{"formula": "amorphous InGaZnO4 of low density (5.24 g/cm³)", "case": "O atom (bonded to 3 In and 1 Zn; 2.79 Å from the defect) at interstitial H (charge -1; as a hydroxyl; nearest metals Ga at 2.5 Å, In at 2.6 Å, In at 2.8 Å, In at 2.8 Å and In at 3.1 Å)", "xc": "HSE06 on r2SCAN geometries", "remark": "such values missed their lab check; a learned potential made the glass; metals trap two of the electrons, and in HSE06 such forms are almost never as stable as charge +1", "nuclear quadrupole coupling constant C_Q of ¹⁷O [MHz]": 2.83}